- Zr on the Ti site at the 180° ferroelectric domain wall on the (100) plane in tetragonal PbTiO3, with a and b clamped to SrTiO3, charge 0, defect at (0.5, 0.5, 0.5) of the non-polar parent's cell, one defect per 65 Å² of wall: r2SCAN+rVV10 (remark: not checked against measurements) binding energy to the wall (positive if they attract) 0.075 eV, size of its energy difference between the two domains 0.001 eV
- wurtzite-structure AlN with 41.7% of its cation sites occupied by Sc, (0001) film at 0% biaxial strain, one quasi-random Al28Sc20N48 cell: DFT (LDA) (remark: not checked against measurements) longitudinal sound speed along c at open circuit 7.99 km/s
- Lu4Rh7Ge6 [Im-3m], r2SCAN structure: r2SCAN+SOC + Boltzmann transport with a constant relaxation time (remark: the same calculation in r2SCAN missed its lab check on Hall coefficients for a constant mean free path; the mean Hall coefficient's sign depends on the scattering that is assumed) ordinary weak-field Hall coefficient at 295 K (negative if electron-like) -1.29 ×10⁻¹⁰ m³/C
- CH2CHCH2 on CoSi(100) with mixed Co/Si termination, 1.17 nm² cell: rev-vdW-DF2 (remark: a forced packing, past saturation) work function (7.7 per nm²) 4.35 eV, mean Bader charge per adsorbate (7.7 per nm²) -0.45 e
- an isolated pair of neutral V and Bi atoms, lowest electronic state found: scalar-relativistic r2SCAN highest occupied orbital energy (0.7 Å apart) -4.58 eV, highest occupied orbital energy (0.8 Å apart) -4.77 eV, highest occupied orbital energy (0.9 Å apart) -4.96 eV, highest occupied orbital energy (1 Å apart) -4.97 eV, highest occupied orbital energy (1.1 Å apart) -4.28 eV, highest occupied orbital energy (1.2 Å apart) -4.74 eV
- alpha-quartz SiO2 [P3_221], Ge_Si–C_O, charge 0, spin 1, about C1 symmetry, nucleus: O with 1 Si at 1.61 Å and 1 Ge at 1.74 Å, 2.96 Å from the atom with the most spin: DD-PBE0 on HSE06 geometries isotropic ¹⁷O hyperfine coupling a -8.31 MHz, axial ¹⁷O hyperfine coupling b (A∥ = a + 2b) -2.42 MHz, quadrupole coupling eQVzz/h of ¹⁷O -6.48 MHz, net spin on the atom (in its Voronoi cell) 0.029 electrons
- 180° polarization domain wall on the (010) plane of orthorhombic HfO2 (space group No. 29, Pca2_1), with the tetragonal pattern kept and the polar layers in register: HSE06 on r2SCAN+rVV10 geometries (remark: not checked against measurements) theoretical band gap (of a single domain, on the supercell's k-mesh) 6.1 eV, theoretical band gap (with the walls, on the supercell's k-mesh) 6.0 eV, valence band edge relative to a single domain's 0.13 eV, conduction band edge relative to a single domain's 0.03 eV
- gas-phase reaction SnMe3(iPr-amd) → SnMe3 + iPr-amd, iPr-amd: N,N'-diisopropylacetamidinato: a collision-limit estimate on PBE0-D3(BJ) (remark: not checked against measurements) log10 of an upper bound on the high-pressure rate constant in s⁻¹ (200 °C) -11.6, log10 of an upper bound on the high-pressure rate constant in s⁻¹ (300 °C) -6.0, log10 of an upper bound on the high-pressure rate constant in s⁻¹ (400 °C) -2.0